Formula, Case, Theory, Remark, Relative enthalpy at 298 K (vs. separated reactants) [kJ/mol]
reactant complex of the gas-phase ligand exchange V(N(CH3)2)4 + AlCl3 → V(N(CH3)2)3Cl + Al(N(CH3)2)Cl2, doublet, PBE0-D3(BJ)//ωB97X-D3(BJ), not checked against measurements, -176.3
reactant complex (RC) of the protolysis Ni(CH₃O)Cl(g) + CH₃OH(g) → Ni(CH₃O)₂(g) + HCl(g), triplet, ωB97M-V//ωB97X-D3(BJ), not checked against measurements, -77.5
reactant complex of the gas-phase protolysis Hf(N(CH3)2)3Cp + HCOOH → Hf(N(CH3)2)3(HCOO) + CpH, singlet, r²SCAN-D4//ωB97X-D3(BJ), not checked against measurements, -58.5
the product complex of the gas-phase ligand exchange Pt(CH3)2(cod) + Al(N(CH3)2)3 → Pt(N(CH3)2)(CH3)(cod) + Al(N(CH3)2)2(CH3), "singlet; cod: 1,5-cyclooctadiene", ωB97M-V//ωB97X-D3(BJ), not checked against measurements, -51.5
reactant complex of the gas-phase protonolysis Co(acac)2 + (CH₃)₂NNH₂ → Co(CH₃N(CH₃)NH)(acac) + Hacac, "quartet; Hacac: acetylacetone (enol), acac: acetylacetonate", PBE0-D3(BJ)//ωB97X-D3(BJ), not checked against measurements, -48.9
an intermediate of the gas-phase addition Ta((CH3)3CN)(N(CH3)2)3 + BCl3 → Ta(BCl2NC(CH3)3)(N(CH3)2)3Cl, "singlet, with both the old and the new bonds", PBE0-D3(BJ)//ωB97X-D3(BJ), not checked against measurements, -151.6
encounter complex for gas-phase conversion of NiCl₂ and Al(C₂H₅)₃ into Ni(C₂H₅)Cl and Al(C₂H₅)₂Cl by ligand exchange, triplet, ωB97M-V//ωB97X-D3(BJ), not checked against measurements, -30.6
encounter complex for gas-phase conversion of NbI₅ and Al(CH₃)₂Cl into NbClI₄ and Al(CH₃)₂I by ligand exchange, singlet, PBE0-D3(BJ)//ωB97X-D3(BJ), not checked against measurements, -42.1
the reactant complex of the gas-phase ligand exchange RhHF5 + AlH3 → RhH2F4 + AlH2F, quartet, ωB97M-V//ωB97X-D3(BJ), "not checked against measurements; a species has a lower, rearranged form", -408.7
intermediate complex in the ligand exchange Ta(CH₃)F₄ + Al(CH₃)₃ → Ta(CH₃)₂F₃ + Al(CH₃)₂F in the gas phase, "singlet, with both the old and the new bonds", PW6B95-D3(BJ)//ωB97X-D3(BJ), not checked against measurements, -86.5
the reactant complex of the gas-phase abstraction Ga(C2H5)3 + NH2 → Ga(CH3CH)(C2H5)2 + NH3, doublet, ωB97M-V//ωB97X-D3(BJ), not checked against measurements, -119.3
product complex of the gas-phase ligand exchange Rh(hfac)(CO)2 + SiH3N(CH3)2 → Rh(N(CH3)2)(CO)2 + SiH3OC(CF3)(CHC(CF3)(O)), singlet; hfac: hexafluoroacetylacetonate, ωB97M-V//ωB97X-D3(BJ), not checked against measurements, -25.5